Simulation summary

HSE06 gives Ta₂CoAl₃ [R-3m] (under 5 GPa) a calculated band gap of 0.00 eV.